## HfB2 [P6/mmm], dissolved Mg, rich limits set by the pure elements or spontaneous vacancies, ignoring other compounds
RPBE on r²SCAN geometries results
remark: the same calculation in r2SCAN missed its lab check; may not be converged with the cell's size; this route is in doubt
activation energy for Hf-vacancy-mediated diffusion at equilibrium under Hf-rich conditions, referenced to the most stable site: 10.19 eV
equilibrium activation energy Q for diffusion via Hf vacancies in the B-rich limit, measured from its lowest-energy site: 7.25 eV